Simulation summary

compound  space group  system  method  remark  substitution energy [eV]
La6Rh2CoAu  No. 146  Ir-on-Rh substitution (Ir_{Rh}) (next to 1 Au and 6 La), substitution level 1/8  PET-OMat-S (machine-learned potential)  -  -0.2
Y3ScO  No. 166  Cl-on-O substitution (Cl_{O}), substitution level 1/7  HSE06 hybrid DFT  -  2.7
La4InGe  No. 11  Ba-on-La substitution (Ba_{La}) (next to 2 Ge and 1 In), substitution level 1/16  HSE06 hybrid DFT  doubtful: it includes the strain energy of another functional's geometry  0.7
wurtzite gallium arsenide  No. 186  Sb-on-As substitution (Sb_{As}), substitution level 1/24  HSE06 hybrid DFT  doubtful: it includes the strain energy of another functional's geometry  0.6
MgZn3Se2Te2  No. 156  Sb-on-Zn substitution (Sb_{Zn}) (next to 1 Se and 3 Te), substitution level 1/12  optB86b-vdW  doubtful: it includes the strain energy of another functional's geometry  2.4
Sc3Zr5N8  No. 166  C-on-N substitution (C_{N}) (next to 3 Sc and 3 Zr), substitution level 1/16  SevenNet-l3i5 (machine-learned potential)  -  1.8
calcium silicon nitride (CaSiN2)  No. 33  Ge-on-N substitution (Ge_{N}) (site 2 of 2), substitution level 1/16  r2SCAN+D3(BJ)-ATM  doubtful: it includes the strain energy of another functional's geometry  5.7
Sc4CS3  No. 139  Cl-on-S substitution (Cl_{S}) (site 2 of 2), substitution level 1/12  r2SCAN+SOC  doubtful: it includes the strain energy of another functional's geometry  1.6
Ba2Ag2AsSb  P-6m2  Ge substituting for As, 1 in 4  r2SCAN meta-GGA  -  1.4
Pd5AuAs  No. 123  Zn-on-Pd substitution (Zn_{Pd}) (11-fold site), substitution level 1/20  HSE06 hybrid DFT  -  -0.3
Ba2RuIrGa6  No. 225  Hg-on-Ga substitution (Hg_{Ga}), substitution level 1/24  DFT-LDA  doubtful: it includes the strain energy of another functional's geometry  0.5
ScPd4As2  P42/mnm  Si substituting for As, 1 in 8  r2SCAN meta-GGA  -  -0.6